First-principles data

At the PBEsol level, Ni3 Pt1 Sc2 in No. 166 shows an elastic constant C33 of 294.4 GPa, an elastic constant C44 of 76.32 GPa, a Poisson's ratio (Hill average) of 0.303, a longitudinal speed of sound in a polycrystal of 5.518 km/s, a transverse speed of sound in a polycrystal of 2.931 km/s and an elastic Debye temperature of 403.4 K.

According to PBEsol, Al6 Ir1 Ni1 Rh4 in No. 139 has an elastic constant C33 of 298.8 GPa, an elastic constant C44 of 120.0 GPa, a Poisson's ratio (Hill average) of 0.316, a longitudinal speed of sound in a polycrystal of 6.109 km/s, a transverse speed of sound in a polycrystal of 3.167 km/s and an elastic Debye temperature of 448.8 K.